| Compound | Symmetry | Case | Method | Remark | Result |
|---|---|---|---|---|---|
| clean TaC(100) surface with an adsorbed Ag_2 cluster | - | adsorbed without reacting with the surface | RPBE | the same calculation in r2SCAN+rVV10 missed its lab check | energy of the heaped or upright form less the flat-lying form 0.20 eV |
| low quartz (silica) | - | Pd on the Si site (Pd_Si), spin-polarized, total moment 0 μB at charge state -2 and 1 μB at charge state -3 | r²SCAN | a lower electronic state was found; an unsure charge correction; one vibration describes it poorly; one charge would lose its carrier to a band; a lower state was found; from an extrapolated curve; such barriers missed their lab check, and real ones can be far lower | electron capture barrier from Marcus theory (initial charge state -2) 0.61 eV; Marcus-theory energy barrier to hole capture, initial charge -3 2.47 eV |
| gas-phase reaction TeH(tBu) → Te + isobutane | - | - | r2SCAN-D4//PBE0-D3(BJ) | not checked against measurements; the products need a change of spin | ΔH‡_298K for a single step 152.2 kJ/mol |
| fluorinated m-HfO2(-111) with 18.3 F/nm² | - | reaction Hf* + 4 F* + Si(CH3)3(OCH3)(g) → Hf vacancy + HfF3(OCH3)(g) + SiF(CH3)3(g) at a top Hf atom (originally bonded to already come out onto the surface, 6.3 Å from its site, and has 6 F), 1.31 nm² supercell with the surface rebuilt | ωB97M-V//r2SCAN+rVV10 | r2SCAN+rVV10 missed its lab check on which materials etch; the surface has many rebuilt forms, and lower ones may exist; the surface is metastable, as it has a lower form | ΔE_overall per atom removed 2.76 eV |
| O-deficient, Fe-doped monoclinic Hf0.5Zr0.5O2 (P21/c), 18.8% of cation sites holding Fe and 4.69% of O sites empty for charge neutrality | - | zero stress, one Hf13Zr13Fe6O61 special quasirandom structure (SQS) | PBEsol | not checked against measurements; an electronic state is unsure | ΔE vs. Pca2_1 -66.1 meV per formula unit |
| freestanding (110)-oriented film of TiO2 in the α-PbO2 structure (Pbcn, 3 cation layers thick) | - | indexed with a = 4.5 Å, b = 5.5 Å, c = 4.9 Å, no adsorbates | r2SCAN+rVV10 | not checked against measurements | average cation Bader charge in cation layer 1 from the surface (averaged over both surfaces) 2.30 e; average cation Bader charge in cation layer 2 from the surface (averaged over both surfaces) 2.35 e |
| gaseous GaMe2(StBu) | - | name: (tert-butanethiolato)dimethylgallium | binary-encounter-Bethe (BEB) theory on Hartree-Fock orbitals with an ωB97M-V threshold | not checked against measurements | electron-impact ionisation rate coefficient for Maxwellian electrons at kT = 2 eV 6.8e-16 m³/s; electron-impact ionisation rate coefficient for Maxwellian electrons at kT = 3 eV 5.1e-15 m³/s; electron-impact ionisation rate coefficient for Maxwellian electrons at kT = 5 eV 3.2e-14 m³/s; electron-impact ionisation rate coefficient for Maxwellian electrons at kT = 10 eV 1.6e-13 m³/s |
| Ir | Fm-3m | interstitial O | PBEsol + defect scattering theory | - | dρ_0/dc (c → 0) 4.24 μΩ cm per at.% |
| Pt(111) with adsorbed PtO2 | - | - | r2SCAN+rVV10//rev-vdW-DF2 | the same calculation in rev-vdW-DF2 missed its lab check | chemisorption or physisorption energy (negative if bound) -3.65 eV; E_form (ref. Pt(s), H2O(g), H2(g)) 3.21 eV |
| P42/nmc-phase HfO2 with 12.5% Al and 6.25% Ce cation substitution, compensated by vacancies on 3.12% of the O sites | - | zero stress, one Hf26Al4Ce2O62 special quasirandom structure (SQS) | LDA | not checked against measurements; the tetragonal cell is distorted, and is tetragonal only on average | shortest pseudocubic lattice parameter 5.004 Å; b_pc (a_pc ≤ b_pc ≤ c_pc) 5.024 Å; longest cell edge in the pseudocubic setting 5.129 Å |
| one rhodium atom on an unsupported, defect-free hexagonal bilayer of SiO2 | - | as adsorbed | r2SCAN+rVV10 | this method missed its lab check | normal distance to the central plane of the 2D layer 2.18 Å |
| O replacing N in the TiN(111) / a-HfO2 / TiN(111) stack with 5.2 O atoms per nm² in excess | - | located in the electrode at a distance of 3.6 Å from interface #1, CN = 6 (Ti), areal concentration 8.6×10¹³ cm⁻² | PBEsol | one site in one model | QTAIM atomic charge of O -1.39 e |
| gas-phase dissociative ionization e⁻ + InMeCl → InMe⁺ + Cl + 2 e⁻ | - | - | CCSD(T)//ωB97X-D3(BJ) | not checked against measurements | thermodynamic energy threshold E_thr at 0 K 10.10 eV |
| O_i in a-In-Ga-O (In:Ga = 1:2) | - | peroxo site, q = 0 geometry: d(O–Ga) = 1.83 Å, d(O–In) = 2.26 Å, d(O′–In) = 2.14 and 2.45 Å | DD-PBE0 | a learned potential made the glass; not checked against measurements, and a related check on crystals missed; one site in one model; includes a lasting rearrangement of the glass | E_CBM - E(0/2−) 1.62 eV; E(0/2−) - E_VBM 2.23 eV |
| free pair of neutral copper and antimony atoms | - | sign convention: + for a positive Sb end, state: lowest found | scalar-relativistic r2SCAN | - | dipole at 0.7 Å internuclear separation -1.19 D; dipole at 0.8 Å internuclear separation -0.13 D; dipole at 0.9 Å internuclear separation -0.86 D; dipole at 1 Å internuclear separation -1.67 D; dipole at 1.1 Å internuclear separation 0.31 D; dipole at 1.2 Å internuclear separation 0.12 D |
| amorphous In-Ga-Zn oxide (In:Ga:Zn = 3:2:1) | - | O atom (bonded to 3 In and 1 Ga at 1.87 to 2.29 Å), defect-free, quenched sample 2 | LAK on r2SCAN geometries | such values missed their lab check; a learned potential made the glass | ¹⁷O C_Q 2.11 MHz |
| amorphous phase of In-Ga-Zn-O with 3:1:1 cation stoichiometry | - | Zn atom (bonded to 4 O; 3.78 Å from the defect) at interstitial H (charge -1; as a hydroxyl; nearest metals Zn at 2.3 Å, Zn at 2.4 Å, Ga at 2.5 Å, Ga at 2.6 Å and In at 2.6 Å) | HSE06 on r2SCAN geometries | such values missed their lab check; a learned potential made the glass; it may ionize in a larger cell; metals trap two of the electrons, and in HSE06 such forms are almost never as stable as charge +1 | ⁶⁷Zn NQCC (C_Q) 9.5 MHz |
| the gas-phase dissociative ionization e⁻ + IrCp(CO)(NMe3) → IrCp(CO)⁺ + NMe3 + 2 e⁻ | - | - | ωB97M-V//ωB97X-D3(BJ) | not checked against measurements | thermodynamic energy threshold E_thr at 0 K 8.62 eV |
| Mo(111) with adsorbed CCHCHCC | - | - | optB88-vdW//rev-vdW-DF2 | the same calculation in rev-vdW-DF2 missed its lab check | formation energy relative to CH4(g) and H2(g) 4.44 eV |
| non-crystalline Ga-Zn oxide of metal composition Ga:Zn = 1:2 | - | O atom (bonded to 3 Ga; 2.86 Å from the defect) at an O vacancy (charge 0; the missing O was bonded to 2 Ga and 1 Zn; nearest metals Ga at 1.6 Å, Ga at 1.6 Å, Zn at 2.9 Å, Zn at 3.4 Å and Zn at 3.4 Å) | r²SCAN | not checked against measurements; a learned potential made the glass; includes a lasting rearrangement of the glass; with the core hole its sign may differ | O 1s binding energy shift without final-state effects, relative to the O average in the defect-free film 0.09 eV; O 1s binding energy shift in the initial-state approximation, relative to the same atom without the defect -0.34 eV |
| gas-phase electron–HCNH collision process yielding the HNC⁺ fragment ion, a neutral H atom and 2 free electrons | - | parent molecule: iminomethyl radical | r2SCAN-D4//ωB97X-D3(BJ) | not checked against measurements | thermodynamic energy threshold E_thr at 0 K 13.50 eV |
| an extra Cu atom in amorphous Ta4N5 | - | relaxed from the largest voids, mean over sites | r²SCAN | this method missed its lab check; a learned potential made the glass; the glass settled further at some sites; single hops understate the barrier to diffusion | single-hop diffusion barrier, easiest hop 1.19 eV; solution energy at the easiest hop's saddle against bulk Cu 2.18 eV |
| amorphous In-Ga-Zn oxide (In:Ga:Zn = 2:1:1) | - | O atom (bonded to 2 In, 2 Ga and 1 Zn at 1.97 to 2.45 Å), defect-free, quenched sample 4 | r²SCAN | such values missed their lab check; a learned potential made the glass; the sign means little, as η is near 1 | ¹⁷O C_Q 2.82 MHz; electric field gradient asymmetry parameter 0.98 |
| C diffusion along the symmetrical [1-10] tilt boundary (Σ = 3, (111) boundary plane) in face-centred cubic Rh | - | - | r²SCAN | this method missed its lab check | energy difference between substitutional C and the most stable state of C there 1.19 eV; interstitial C energy relative to the most stable C site there 0.00 eV |
| inward transport of atomic oxygen at the TaSi2 (10-12) facet terminated by silicon | - | most weakly bound O adatom at a coverage of 4.9 atoms/nm² (5 per cell), the rest remaining adsorbed, from its most stable surface site to its most stable subsurface site within 2.15 Å of the surface | r2SCAN+rVV10 + harmonic transition-state theory on rescaled rev-vdW-DF2 geometries and vibrations | not checked against measurements; the saddle leads to a state with a displaced host atom | log₁₀ k (T = 200 °C, k in s⁻¹) -4.5; log₁₀ k (T = 300 °C, k in s⁻¹) -1.4; log₁₀ k (T = 400 °C, k in s⁻¹) 0.7 |
| a-InGaZnO4 slab with 6.9 surface OH per nm² | - | tetrakis(dimethylamido)hafnium adsorbed on a full inhibitor layer of (dimethylamino)trimethylsilane (bound by SiMe3(NMe2) + H* → SiC3H9* + C2H7N; 3.4 per nm²), less one molecule per cell,, A = 1.16 nm² per cell | transition-state theory on r2SCAN+rVV10 | not checked against measurements; one patch of a glass that a learned potential made; the slab has a lower form; with estimated vibrations | activation energy for molecular desorption from the Arrhenius equation at 250 °C 0.69 eV; log10(ν_des / s⁻¹) for desorption of the intact molecule at 250 °C 19.1; log10 of the rate constant for non-dissociative desorption in s⁻¹ at 150 °C 10.9; log10 of the rate constant for non-dissociative desorption in s⁻¹ at 250 °C 12.5 |
| H2O adsorbed on hydroxylated α-Al2O3(0001), with 5.1 terminal OH and 5.1 bridging OH per nm² | - | coverage 0.73 per nm², intact | r2SCAN+rVV10 | - | net charge of the adsorbed species by Bader partitioning 0.02 e; adsorption-induced vacuum level shift -0.17 eV |
| reaction 7 NiSi2(s) + Ni(CO)4(g) → 8 NiSi(s) + 2 SiO2(s) + 4 SiC(s) | - | - | r2SCAN+rVV10//rev-vdW-DF2 | this method missed its lab check, putting depositions too far uphill | electronic energy change of the reaction, ΔE -15.84 eV; thermodynamic driving force as ΔG of reaction at 200 °C, each gas at 1 bar -13.89 eV; thermodynamic driving force as ΔG of reaction at 300 °C, each gas at 1 bar -13.49 eV; thermodynamic driving force as ΔG of reaction at 400 °C, each gas at 1 bar -13.09 eV |
| a shorted capacitor of polar (Pca21) Hf0.5Zr0.5O2 (001) between W(110) electrodes | - | 8 cation planes thick, ordered alloy, bcc W strained to fit the film, abrupt single-domain model, polarization counted from cubic fluorite, with 1 O added for each outermost cation at its top interface, at the top electrode | LDA on r2SCAN+rVV10 geometries | the same calculation in r2SCAN+rVV10 missed its lab check; includes any change in the interface's bonding | ferroelectric modulation of the electron barrier height (polarisation away from minus towards the electrode) 0.60 eV |
| free-standing ZrO2 slab (parent phase: monoclinic P21/c, orientation: (010), cation layers: 12) | - | nothing adsorbed on either face | one-shot HSE06 on r2SCAN+rVV10 orbitals and geometries | not checked against measurements; the k-mesh can miss a band edge | VBM depth below the mean vacuum level of the two faces 8.81 eV; depth of the conduction band minimum below the vacuum level, averaged over both faces 3.71 eV; calculated bandgap energy (counting any surface states) 5.10 eV |
| a vacancy of Se beside a vacancy of Se in the same plane in free-standing monolayer InSe | - | - | r2SCAN+rVV10 + spin-orbit coupling | such values missed their lab check | E(0/−) - E_VBM 1.49 eV; E_CBM - E(0/−) 0.56 eV; CTL (0/-1) w.r.t. vacuum -4.75 eV; E(−/2−) - E_VBM 2.35 eV; E_CBM - E(−/2−) -0.30 eV; CTL (-1/-2) w.r.t. vacuum -3.89 eV |
| reaction AsOBr3(g) + e⁻ → AsOBr2(g) + Br⁻(g) | - | - | r2SCAN-D4//ωB97X-D3(BJ) | not checked against measurements | thermodynamic energy threshold E_thr at 0 K -1.18 eV |